According to LAK on r2SCAN geometries, an O atom (neighbours Ga at 1.81 Å (which has 4 O), Zn at 1.86 Å (3 O), In at 2.44 Å (4 O); 3.69 Å from the defect) at an O vacancy holding one H (charge -1; as H on metal; the missing O was bonded to 2 In and 1 Ga; nearest metals Ga at 1.7 Å, In at 2.6 Å, Ga at 3.2 Å, Zn at 3.3 Å and In at 3.5 Å) in underdense amorphous InGaZnO4 of density 4.75 g/cm³ (remark: such values missed their lab check; a learned potential made the glass; it may ionize in a larger cell; metals trap two of the electrons, and in HSE06 such forms are almost never as stable as charge +1) has a ¹⁷O quadrupole coupling C_Q (eQV_zz/h) of -5.99 MHz and an electric field gradient asymmetry parameter of 0.47.

At the transition-state theory with Eckart tunneling on ωB97M-V//ωB97X-D3(BJ) level, the gas-phase reaction Mo(cyclo[CH2CHCHCHCHCHCH])(CO)2 + Si(OH)2(OSiH3)2 → MoH(cyclo[CH2CHCHCHCHCHCH])(OSi(OH)(OSiH3)2)(CO)2 (second reactant: a molecular model of a geminal silanol; surface modeled: silica) (remark: not checked against measurements; overstated, as the saddle lies below the reactants) shows a log10 of the ratio of reaction rate to collision rate at 100 °C in the high-pressure limit of -6.8, a log10 of the ratio of reaction rate to collision rate at 200 °C in the high-pressure limit of -7.0, a log10 of the ratio of reaction rate to collision rate at 300 °C in the high-pressure limit of -7.0 and a log10 of the ratio of reaction rate to collision rate at 400 °C in the high-pressure limit of -7.1.

According to HSE, Ir on Al's site in alpha-Al2O3 in R-3c (in its lowest form at each charge) (remark: not checked against measurements) has a relaxation volume at charge +1, Fermi level at the top of the valence band of 6.6 Å3 and a relaxation volume in charge state +1 with the Fermi level at the conduction band minimum of 14.8 Å3.

According to PBE0-D3(BJ), the gas-phase reaction W(CH3)6 → W(CH2)(CH3)4 + CH4 (remark: the same calculation in ωB97M-V missed its lab check on main-group barriers) has a ΔH‡ at 298 K for one step of 135.2 kJ/mol and an entropy of activation at 298 K and 1 bar for a single step of 5 J/(mol K).

At the r2SCAN+rVV10 level, a gain peak (mostly the O-H stretch of hydrogen-bonded OH bonded to Si; the higher in wavenumber of 2 such) in the infrared difference spectrum (after less before, reacting groups only, field normal to the surface, 20 cm-1 line width) of the step O-H* + Hf(NEtMe)4 → O-Hf(NEtMe)3* + HNEtMe on amorphous SiO2 with 4.1 OH/nm² (1.5 nm² cell) (remark: not checked against measurements; one small patch, and a learned potential made the glass; the product may have lower forms) shows a per-cell gain in infrared absorption intensity, given as that of one equally tall line of 18 km/mol.

At the HSE06 on r2SCAN geometries level, an O atom (neighbours Ga at 1.83 Å (which has 4 O), In at 2.12 Å (5 O), In at 2.14 Å (6 O); 3.62 Å from the defect) at an O vacancy (charge 0; the missing O was bonded to 2 In and 1 Ga; nearest metals Ga at 1.6 Å, In at 2.0 Å, In at 2.6 Å, In at 2.9 Å and In at 3.7 Å) in amorphous In-Ga-O with In:Ga = 3:1 (remark: such values missed their lab check; a learned potential made the glass) shows a ¹⁷O quadrupole coupling C_Q (eQV_zz/h) of 5.81 MHz and an electric field gradient asymmetry parameter of 0.28.

According to GGA-PBEsol, N impurity at the Σ7 (321)[-111] symmetric tilt grain boundary of face-centered cubic Ir (one solute atom per 0.83 nm²) (remark: only its sign in r2SCAN was checked against measurements) has a change in Griffith work of interfacial separation per solute atom (Rice-Wang, negative if embrittling), solute kept at the site where cleavage finds it of -2.07 eV.

At the HISS level, the nitrogen-on-oxygen substitutional defect in amorphous indium-gallium-zinc oxide (In:Ga:Zn molar ratio of 2:2:1) (at an O site originally bonded to Ga at 1.86 Å, In at 2.09 Å, In at 2.23 Å, Fermi level at the conduction band minimum, against ½N2 and ½O2) (remark: a learned potential made the glass; not checked against measurements, and a related check on crystals missed; one site in one model; includes a lasting rearrangement of the glass) shows a charged-state formation energy (q = +1) of 6.32 eV.